First-principles data

r2SCAN+rVV10 gives clean anatase TiO2(101) with adsorbed C2H2 (associative (non-dissociative) adsorption at 0.86 nm⁻²) an adsorption-induced change in vacuum level, ΔE_vac of -0.26 eV. r2SCAN+rVV10 gives adsorbed HCl on Si(111):OH with every surface Si site bearing one OH (associative (non-dissociative) adsorption at 0.87 nm⁻²) (remark: partly dissociated, with a bond stretched by over 18%; an idealized termination) an adsorption-induced change in vacuum level, ΔE_vac of 0.64 eV. r2SCAN+rVV10 predicts that Si2H6 adsorbed on a β-Si3N4(0001) surface terminated with 6.0 OH nm⁻² and 6.0 NH nm⁻² (associative (non-dissociative) adsorption at 0.67 nm⁻²) (remark: the surface is metastable, as it has a lower form) has an adsorption-induced change in vacuum level, ΔE_vac of -0.12 eV. r2SCAN+rVV10 gives Si2H6 adsorbed on fluorinated monoclinic HfO2(-111), with 18.3 F per nm² (coverage 0.76 per nm², intact) (remark: the surface is metastable, as it has a lower form) an adsorption-induced change in vacuum level, ΔE_vac of -0.45 eV.